{"formula": "RbAlPH", "sg": "P63mc, #186", "case": "Sn substituting for P, 1-in-18 replacement", "xc": "r2SCAN+rVV10", "substitutional energy [eV]": 2.67}
{"formula": "TaCo3", "sg": "I4/mmm, #139", "case": "(100) slab, 5.4 Å thin film", "xc": "DFT (PBEsol)", "magnetic moment per atom [μ_B/atom]": 0.64}
{"formula": "Hf2V3Rh", "sg": "R-3m, #166", "case": "Y substituting for Hf, 1-in-8 replacement", "xc": "r2SCAN+SOC", "substitutional energy [eV]": 1.35}
{"formula": "Mn5Al8", "sg": "R3m, #160", "case": "Ge substituting for Al (next to 9 Al and 3 Mn), 1-in-16 replacement", "xc": "r2SCAN meta-GGA", "remark": "doubtful", "near-Fermi-level density of states (DOS, window half-width ≈ 0.4 eV) [states/eV per atom]": 0.530, "spin polarization near the Fermi level [%]": -21.94, "total spin moment per cell [μB]": 15.09, "largest single-site spin moment (m_max) [μB]": 2.482}
{"formula": "NiCu3Al2", "sg": "C2/m, #12", "xc": "EAM (force field)", "mean atomic volume [Å^3/atom]": 13.4}
{"formula": "Cd3Hg2Zn2S7", "sg": "R3m, #160", "xc": "r2SCAN+rVV10", "formation energy [eV per atom]": -0.70}
{"formula": "V2CS2", "sg": "P-3m1, #164", "case": "two-dimensional crystal, 1 monolayer", "xc": "rVV10", "formation energy [eV per atom]": -0.76}
{"formula": "Hf5MoFe4", "sg": "P4/mmm, #123", "case": "(110) slab, 8.8 Å thin film", "xc": "r2SCAN meta-GGA", "magnetic moment per atom [μ_B/atom]": 0.47}
{"formula": "CrAsTe", "sg": "Pca21", "xc": "DFT (PBEsol)", "polycrystalline shear wave velocity [km s⁻¹]": 2.761, "Debye temperature ΘD from the average sound velocity [K]": 332.8}
{"formula": "bridgmanite (MgSiO3)", "sg": "Pnma, #62", "case": "Cu substituting for Mg, 1-in-8 replacement", "xc": "r2SCAN meta-GGA", "total spin moment per cell [μB]": 1, "largest single-site spin moment (m_max) [μB]": 0.689}
{"formula": "Ba3Cu6SiGe2", "sg": "C2/m, #12", "xc": "r2SCAN+SOC", "near-Fermi-level density of states (DOS, window half-width ≈ 0.4 eV) [states/eV per atom]": 0.388}
{"formula": "CaYO2Cl", "sg": "C2/m", "case": "(010) surface, 7.9 Å film", "xc": "DFT (PBEsol)", "ionization potential [eV]": 5.25}
{"formula": "ordered Pt2Ge0.2Si0.8", "sg": "C2/m, #12", "xc": "r2SCAN meta-GGA", "lattice parameter a [Å]": 20.65, "unit-cell edge length b [Å]": 5.591, "c [Å]": 4.104, "density ρ [g/cm^3]": 15.08, "average nearest-neighbor distance [Å]": 2.457, "lattice angle β of the conventional cell [degrees]": 97.14}
{"formula": "MgHfPtZn", "sg": "F-43m, #216", "case": "(110) slab, 6.8 Å thin film", "xc": "r2SCAN meta-GGA", "near-Fermi-level density of states (DOS, window half-width ≈ 0.2 eV) [states/eV per atom]": 0.625}
{"formula": "Pd8Al", "case": "thin film exposing the (001) face, thickness ≈ 8 Å, Ga substituted for the outermost Al", "xc": "optPBE-vdW", "electron work function [eV]": 5.23}
{"formula": "HgZn3S3Te", "sg": "Cm, #8", "case": "neutral Hg vacancy, 32-atom cell, μi = μi(pure element)", "xc": "HSE06 hybrid DFT", "remark": "doubtful: it includes the strain energy of another functional's geometry", "energy of formation [eV]": 0.89}